Simulation summary

Calculations on the ML GaS/ML Ga2S3 vdW heterostructure (Ga2S3 in the polar α-In2Se3 phase) (cells: 1×1 on 1×1, polar layer: strained to match, dipole toward GaS, fourfold side at the interface) with HSE06 on r²SCAN+rVV10 geometries (remark: not checked against measurements) yield an E_CB of GaS on the vacuum scale (zero in the vacuum beneath the polar layer) of -5.250 eV.